GaHRaSi (P3m1) by r2SCAN meta-GGA -> energy of formation -0.43 eV per atom
Ca3Cl3LiSi (Pm-3m) by r²SCAN+rVV10 -> calculated band gap 0.37 eV
KReO4 (I41/amd) by r2SCAN meta-GGA -> density 4.15 g/cm³, energy above competing phases 32 meV/atom, cohesive energy 5.32 eV/atom [measured: KReO4 (tetragonal, I41/a): density 4.68 g/cm³]
CdInPt (I4/mmm) by DFT (PBE) -> density 10.42 g/cm³, energy above competing phases 8 meV/atom, cohesive energy 3.25 eV/atom, states at Fermi level 0.39 per eV per atom
Ga3HSb2Te (Cmc2_1) by r²SCAN+D4 -> net moment 0.00 μB per atom
I2Pb2Se (P-3m1) by r²SCAN+rVV10 -> volume 36.6 Å³ per atom
BiNbSe2 (P-6m2), wavelength: 633, thickness: 10 by r²SCAN+rVV10 -> least plasma energy over polarisations 1.49 eV, reflectance at 633 nm 41 %, plasmonic quality −ε1/ε2 at 633 nm 0.00, lightness L* 69, redness a* 3, yellowness b* -7
BScSi (P-6m2) by r2SCAN meta-GGA -> energy of formation -0.70 eV per atom
NaLiW2N2F8 (P1) by r2SCAN meta-GGA -> net moment 0.00 μB per atom
Bi2LiO6Sb (R3) by DFT (PBEsol) -> energy of formation -1.49 eV per atom
NbS4Tl3 (I-43m) by r²SCAN+rVV10 -> mean mass of the heavier carrier 1.71 mₑ
MgZn5O6 (Cm), carriers: electrons by PBEsol, with HSE06's band energies -> electron mobility from full matrix elements, along the best axis 310 cm²/(V s), weighted electron mobility, the mobility times the density-of-states mass to the power 3/2 43 cm²/(V s), momentum relaxation time of electrons 49 fs, size of the Seebeck coefficient with 10¹⁸ electrons per cm³, by that model 280 μV/K, acoustic phonons' share of the electrons' resistance, to the nearest 5% 20 %, electrons' density-of-states mass on HSE06's bands 0.27 mₑ
AgNa2O4Ta (P2/c) by r2SCAN meta-GGA -> calculated least direct gap 2.94 eV
Mg2N4WZn (I-42m) by HSE06 hybrid DFT -> calculated least direct gap 3.72 eV, calculated band gap with spin-orbit coupling 3.21 eV
orthorhombic O5V2 (Pmmn) by r²SCAN+rVV10 -> lowest optical vibration at Γ 64 cm⁻¹, highest vibration at Γ, with the longitudinal shift 1104 cm⁻¹
Cu3NbSe3Te (R3m) by r2SCAN meta-GGA -> volume 23.6 Å³ per atom
AlReW (P4/nmm) by r²SCAN, quasi-harmonic to first order -> mean linear thermal expansion at 300 K by r2SCAN 5.5 10⁻⁶/K, mean linear thermal expansion from 300 to 1000 K by r2SCAN 5.9 10⁻⁶/K, mean Grüneisen parameter at 300 K by r2SCAN 1.68, thermal pressure coefficient at 300 K by r2SCAN 4.26 MPa/K
IrSn2Sr (Cmcm) by r2SCAN meta-GGA -> density 8.82 g/cm³, energy above competing phases -26 meV/atom, cohesive energy 4.47 eV/atom, states at Fermi level 0.43 per eV per atom
Ra3Sn2Te2 (R-3m) by vdW-DF3-opt2 -> density 6.60 g/cm³, energy above competing phases 17 meV/atom, states at Fermi level 0.07 per eV per atom
wurtzstannite Cu2GeHgS4 by HSE06 hybrid DFT -> calculated least direct gap 1.19 eV [measured: band gap 1.6 eV (high-temperature orthorhombic)]
B6Cr2Th (Immm) by r2SCAN meta-GGA -> bulk modulus 254 GPa
F4K3Na (Fmm2) by r2SCAN meta-GGA -> net moment 0.00 μB per atom
La2MgPtO6 (P21/c) by r2SCAN meta-GGA -> net moment 0.00 μB per atom
B2Ru2Y (P6_222) by r2SCAN meta-GGA -> density 7.21 g/cm³, energy above competing phases 78 meV/atom, cohesive energy 6.36 eV/atom, states at Fermi level 0.43 per eV per atom
AuF4Na (P4/mcc) by r2SCAN meta-GGA -> static permittivity 5.4
Rb2Te2 (Pbam), gap: HSE06, wavelength: 500, thickness: 500 by r²SCAN+rVV10 with independent particles and HSE06's gap, where absorption reaches 1 per μm (remark: by direct transitions alone, 0.59 eV above the indirect gap) -> photon energy at which absorption reaches 1 per μm 2.23 eV
wurtzite GeSi (P6_3mc), temperature: 300 by self-consistent phonons (a learned potential corrected by r²SCAN, on DFT's structure as the potential relaxed it when warm) -> lowest static frequency in the superlattice at 300 K by SCPH in a potential corrected to r2SCAN 41 cm⁻¹, static frequency of the softest mode that doubles the cell at 300 K by SCPH in a potential corrected to r2SCAN 68 cm⁻¹, static frequency of the lowest optical mode at Γ at 300 K by SCPH in a potential corrected to r2SCAN 77 cm⁻¹, anharmonicity σ at 300 K by SCPH in a potential corrected to r2SCAN 0.15, volume at 300 K by SCPH in a potential corrected to r2SCAN 21.44 Å³ per atom, vibrational free energy at 300 K by SCPH in a potential corrected to r2SCAN 12.1 meV per atom
Cl2F2GeSn (Pc) by HSE06 hybrid DFT -> calculated band gap 4.56 eV
CsGeBr3 (P4mm) by r²SCAN+rVV10 -> volume 33.7 Å³ per atom
Al2CaSe4 (R-3m), temperature: 300, bands: hse06, carriers: holes, doping: 19 by strained cells' stresses (r²SCAN+rVV10) -> longitudinal modulus, as AMSET was given it 59 GPa
AcN3Zn3 (P6_3/mmc) by HSE06 hybrid DFT -> volume 14.0 Å³ per atom
B2Ca2O5 (P2_1/c) by DD-r²SCANH -> excess of the least direct gap over the band gap by DD-r2SCANH 0.00 eV